Computed values

ωB97M-V//r2SCAN+rVV10 run on Si(nPr)(OMe)3 adsorbed on hydroxylated monoclinic HfO2(-111), with 2.3 terminal OH and 2.3 bridging OH per nm², adsorbed without dissociation, 0.76/nm² (remark: not checked against measurements) finished: adsorption energy, negative when adsorption is favourable = -2.39 eV
r2SCAN+rVV10//rev-vdW-DF2 run on MoH2Cp2 adsorbed on Mo(110) precovered with 4.6 H per nm², 1.75 nm² cell (remark: the same calculation in rev-vdW-DF2 missed its lab check on clean surfaces) finished: surface binding energy of the adsorbate, E_b (negative if bound) = -4.93 eV
r2SCAN+rVV10//rev-vdW-DF2 run on surface-bound HCN on aluminum-terminated Al3Ta(110) (remark: the same calculation in rev-vdW-DF2 missed its lab check) finished: surface binding energy of the adsorbate, E_b (negative if bound) = -1.38 eV, formation energy relative to CH4(g), NH3(g) and H2(g) = 2.21 eV
vdW-DF2 run on SiMe3(NEt2) adsorbed on Ru(0001), with a full layer of H in fcc hollows, coverage 0.99 per nm², intact (remark: not checked against measurements; at best metastable, as a reacted form is lower in r2SCAN+rVV10) finished: adsorption energy, negative when adsorption is favourable = -0.59 eV